First-principles data

| compound | case | functional | remark | result |
|---|---|---|---|---|
| atomic Cl adsorbed on Al-terminated θ-CuAl2(001) precovered with 15.7 Al per nm² | surface cell area 1.46 nm² | r²SCAN+rVV10//rev-vdW-DF2 | the same calculation in rev-vdW-DF2 missed its lab check on clean surfaces; the surface itself rearranges | ΔE_ads (negative for stable adsorption) -3.95 eV; adsorption energy penalty vs. the clean surface (positive = weaker binding) -0.04 eV |
| butanal adsorbed on hydroxylated α-Al2O3(0001), with 15.3 bridging OH per nm² | 0.73 intact molecules per nm² | RPBE-D3//r²SCAN+rVV10 | not checked against measurements | binding energy to the surface (negative if bound) -0.70 eV |